First-principles data

[rev-vdW-DF2//r²SCAN+rVV10] hydroxylated β-Ga2O3(010), with 5.8 terminal OH and 5.8 bridging OH per nm², reaction O-Sn(iPr)(NMe2)2* + H2O → O-Sn(iPr)(NMe2)(OH)* + HNMe2 (co-reactant's ligand exchange; following O-H* + Sn(iPr)(NMe2)3 → O-Sn(iPr)(NMe2)2* + HNMe2; the grafted Sn is bonded to one O and two OH of the surface), 1.37 nm² cell (remark: not checked against measurements; other bonds change too; the reference surface relaxed to a lower form): ΔE_rxn from the separated reactants to the separated products = -0.02 eV, energy needed to release the adsorbed product into the gas phase = 0.57 eV
[r²SCAN+rVV10//rev-vdW-DF2] CH3N(CH)CH(ads) → CH3NCH(ads) + CH(ads) on mixed-terminated (Al/Ru) RuAl(110) (remark: not checked against measurements; the slab's lower magnetic state isn't used): reaction energy for separately adsorbed reactants and products = -1.34 eV
[ωB97M-V//r²SCAN+rVV10] Cl-terminated m-HfO2(-111) (9.2 Cl nm⁻²), ligand transfer Cl* + HBr → Br* + HCl, which hands Br to a top Hf atom (originally bonded to 4 O and 3 Cl), 1.31 nm² cell (remark: not checked against measurements; a far lower form of the product probably exists; includes the strain of a crowded layer): ΔE_rxn (separated reactants → separated products) = 0.04 eV, reaction energy from the separated reactants to the adsorbed products, before desorption = -0.20 eV, energy of the desorbed gaseous product relative to its adsorbed state = 0.24 eV
[rev-vdW-DF2 on r²SCAN+rVV10 geometries] amorphous La2Hf2O7, reaction La-O + NH3 → La-NH2 + H-O of one molecule with one La-O bond, lowest found in a search over such bonds (remark: the same calculation in r2SCAN+rVV10 missed its lab check on reaction energies; a learned potential made the glass; the search is unsure in glasses with a metal; the energy may include a settling of the glass): ΔE_r with respect to the isolated gas molecule and the empty glass host (exothermic if < 0) = 0.09 eV
[r²SCAN+rVV10] beta-Si3N4 (0001) surface bearing 6.0 NH2 and 6.0 NH per nm², etch step (*N)2(*NH)Si(NH2) + HF(g) + HF(g) → (*N)(*NH)SiF(NH2) + *NH + HF(g) (HF breaking the Si-N back bond (to *N), with a second HF as the proton's relay), 1.50 nm² cell (remark: not checked against measurements): ΔE_rxn (separated reactants → separated products) = 0.55 eV, overall reaction energy at the most favorable site found, separated reactants to separated products = -0.41 eV, reaction energy from the separated reactants to the adsorbed products, before desorption = 0.20 eV
[r²SCAN+rVV10//rev-vdW-DF2] reaction Ti(NH2)Cp2* → Ti(NH2)(Cp)* + (Cp)* on N/Ti-terminated TiN(100) (remark: this method puts whole depositions too far uphill): reaction energy for separately adsorbed reactants and products = -0.02 eV
[rev-vdW-DF2] SiIOCH3(ads) → SiOCH3(ads) + I(ads) on clean Si-terminated ZrSi2(021), axes c < a < b (remark: not checked against measurements): reaction energy for separately adsorbed reactants and products = -0.92 eV
[RPBE//r²SCAN+rVV10] otherwise H-covered Ge(001)-2×1, reaction F* + H* → HF(g) (recombinative desorption) at the two atoms of one dimer (Ge-F and Sn-H), 2.56 nm² cell (remark: not checked against measurements): reaction energy ΔE_r to the isolated products = 0.80 eV, ΔE_r to the adsorbed product state, prior to desorption = 0.79 eV, energy needed to release the adsorbed product into the gas phase = 0.01 eV
[r²SCAN+rVV10//rev-vdW-DF2] the reaction CH2CH* → CH2* + CH* on Al/Cu-terminated η2-CuAl(001) (axes b < c < a) (remark: not checked against measurements): reaction energy for separately adsorbed reactants and products = -0.12 eV
[optB88-vdW//rev-vdW-DF2] surface reaction H2(ads) + F(ads) → HF(ads) + H(ads) on Ru(0001) bearing 11.8 preadsorbed F per nm², 1.02 nm² cell (remark: not checked against measurements; an adsorbed state may be short-lived): reaction energy for separately adsorbed reactants and products = -1.06 eV
[rev-vdW-DF2] the reaction Ta(CH3O)4(NH)* → Ta(CH3O)3(NH)* + CH3O* on N-terminated ε-TaN(10-11) (remark: this method puts whole depositions too far uphill): reaction energy for separately adsorbed reactants and products = -1.16 eV
[r²SCAN+rVV10//rev-vdW-DF2] Si(CH3)(CHCH2)* dissociating to SiCH3* + CH2CH* on Al/Cu-terminated θ-CuAl2 (101) (remark: not checked against measurements; the surface itself rearranges): reaction energy for separately adsorbed reactants and products = -0.11 eV
[rev-vdW-DF2 on r²SCAN+rVV10 geometries] a-La2Si2O7, reaction Si-O + HCl → Si-Cl + H-O of one molecule with one Si-O bond, mean over 2 typical bonds (remark: the same calculation in r2SCAN+rVV10 missed its lab check on reaction energies; a learned potential made the glass; the search is unsure in glasses with a metal; many such bonds gave no path; at some sites it includes a lasting rearrangement of the glass): ΔE_r with respect to the isolated gas molecule and the empty glass host (exothermic if < 0) = 2.07 eV
[optB88-vdW//rev-vdW-DF2] SiH3CH3(ads) → CH3(ads) + SiH3(ads) on NiSi(010) (Ni–Si termination, axis order b < a < c) (remark: not checked against measurements; a pose with a barely broken bond is lower): reaction energy for separately adsorbed reactants and products = -0.50 eV
[r²SCAN+rVV10//rev-vdW-DF2] reaction Ti(CH3NCH2)* → Ti* + CH3NCH2* on Si/Ti-terminated C54-TiSi2(131) (axes a < b < c) (remark: this method puts whole depositions too far uphill): reaction energy for separately adsorbed reactants and products = 0.35 eV
[RPBE//rev-vdW-DF2] surface reaction BH3_ads → BH2_ads + H_ads on Rh(211) with 5.6 × 10¹⁴ cm⁻² of preadsorbed Cl, 1.07 nm² cell (remark: not checked against measurements): reaction energy for separately adsorbed reactants and products = -0.50 eV